InGaAl2N4 in P-42c, neutral Al vacancy (site 1 of 2), 32-atom cell | r2SCAN+rVV10 | net magnetic moment of the simulation cell (spin only) 3 μB | maximum atom-resolved spin moment 0.562 μB
NaP$_{4}$N$_{7}$ in #15, Sn dopant on a P site (Sn$_{P}$) (site 1 of 2), 1 in every 16 substituted | r2SCAN+D3(BJ) | net magnetic moment of the simulation cell (spin only) 1 μB | maximum atom-resolved spin moment 0.451 μB
Mg$_{4}$HfSnO$_{8}$ in #216, neutral Li interstitial (Li$_{i}$), 28 atoms/cell | LDA (remark: doubtful) | net magnetic moment of the simulation cell (spin only) 0.000 μB | maximum atom-resolved spin moment 0.000 μB
TaVPt$_{14}$ in #123, neutral vanadium antisite on the Pt site (site 5 of 5), 32 atoms/cell | r2SCAN (remark: doubtful) | net magnetic moment of the simulation cell (spin only) 2.302 μB
Mg$_{2}$SiO$_{4}$ in #164, Pt dopant on a Mg site (Pt$_{Mg}$) (site 2 of 2), doped with 6.25% platinum | PBEsol | net magnetic moment of the simulation cell (spin only) 2 μB | maximum atom-resolved spin moment 1.214 μB
AgNCO in #11, Ni dopant on an Ag site (Ni$_{Ag}$), 1 in every 8 substituted | EV93 | net magnetic moment of the simulation cell (spin only) 0.999 μB | maximum atom-resolved spin moment 0.873 μB
Rh$_{7}$Co in #225, neutral vacancy on the Co sublattice (V$_{Co}$), 32 atoms/cell | HISS (remark: not the ground state; doubtful) | net magnetic moment of the simulation cell (spin only) 23.94 μB
InSb, Gd dopant on an In site (Gd$_{In}$), doped with 25% gadolinium | rev-vdW-DF2+U | net magnetic moment of the simulation cell (spin only) 7 μB | maximum atom-resolved spin moment 6.923 μB
BaMn$_{2}$As$_{2}$O in #123, neutral vacancy on the As sublattice (V$_{As}$), 24 atoms/cell | HSE03 | net magnetic moment of the simulation cell (spin only) 0.000 μB | maximum atom-resolved spin moment 3.958 μB
natisite-type Na$_{2}$TiGeO$_{5}$, neutral vacancy on the Ge sublattice (V$_{Ge}$), 36 atoms/cell | MGGAC | net magnetic moment of the simulation cell (spin only) 4.001 μB | maximum atom-resolved spin moment 0.822 μB
fergusonite LaNbO4 in C2/c, Al substituting for Nb, 1 in 4 | r2SCAN | net magnetic moment of the simulation cell (spin only) 2 μB
Ag$_{3}$PSe$_{4}$ in #31, Cr dopant on a P site (Cr$_{P}$), 1 in every 4 substituted | r2SCAN | net magnetic moment of the simulation cell (spin only) 1.001 μB | maximum atom-resolved spin moment 2.022 μB
rock-salt ZnO in #225, vanadium dopant on a Zn site, doped with 6.25% vanadium | PBEsol (remark: doubtful: the moment doesn't fit the electron count, so bands are partly filled on this k-mesh) | net magnetic moment of the simulation cell (spin only) 2.624 μB | maximum atom-resolved spin moment 2.067 μB
YGaF$_{6}$ in #225, neutral vacancy on the F sublattice (V$_{F}$), 32 atoms/cell | mTASK | net magnetic moment of the simulation cell (spin only) 1 μB | maximum atom-resolved spin moment 0.377 μB
α-BiFeO$_{3}$, Ga dopant on a Fe site (Ga$_{Fe}$), 1 in every 8 substituted | r2SCAN | net magnetic moment of the simulation cell (spin only) 5 μB | maximum atom-resolved spin moment 3.908 μB
CaMgP$_{2}$Se$_{6}$, neutral Mg antisite on the P site (Mg$_{P}$) in a sheet, 30 atoms/cell | PBEsol (remark: doubtful) | net magnetic moment of the simulation cell (spin only) 0.000 μB | maximum atom-resolved spin moment 0.159 μB
MgTiTa2O8 in C2, Bi substituting for Ti, 1 in 4 | TM | net magnetic moment of the simulation cell (spin only) 1 μB | maximum atom-resolved spin moment 0.174 μB
ordered InP$_{0.4}$As$_{0.6}$ in #8, neutral vacancy on the In sublattice (V$_{In}$) (site 5 of 5), 30 atoms/cell | PBEsol+SOC (remark: doubtful: the moment doesn't fit the electron count, so bands are partly filled on this k-mesh) | net magnetic moment of the simulation cell (spin only) 0.748 μB | maximum atom-resolved spin moment 0.218 μB | max. abs. orbital moment on a single atom 0.002 μB
tetragonal BeAg2SnS4 in No. 82, vanadium incorporated on the Sn sublattice, 1 in 4 | mBJ | net magnetic moment of the simulation cell (spin only) 1 μB | maximum atom-resolved spin moment 0.983 μB
delafossite CuAlO$_{2}$ in #166, Sc dopant on a Cu site (Sc$_{Cu}$), 1 in every 16 substituted | r2SCAN | net magnetic moment of the simulation cell (spin only) 0.000 μB | maximum atom-resolved spin moment 0.000 μB
VTiTaO6 in P42nm, neutral V-on-Ti antisite, 36-atom cell | SCAN+rVV10 | net magnetic moment of the simulation cell (spin only) 9 μB | maximum atom-resolved spin moment 1.747 μB
KIn$_{5}$S$_{8}$ in #12, neutral vacancy on the In sublattice (V$_{In}$) (site 3 of 3), 28 atoms/cell | PBEsol | net magnetic moment of the simulation cell (spin only) 1 μB
BiSbOS$_{2}$ in #129, P dopant on a S site (P$_{S}$) (1-fold site), doped with 25% phosphorus | mTASK (remark: doubtful: the moment doesn't fit the electron count, so bands are partly filled on this k-mesh) | net magnetic moment of the simulation cell (spin only) 0.679 μB | maximum atom-resolved spin moment 0.252 μB
zinc-blende GaN in F-43m, Mn substituting for Ga, 1 in 16 | PBEsol | net magnetic moment of the simulation cell (spin only) 4 μB | maximum atom-resolved spin moment 3.172 μB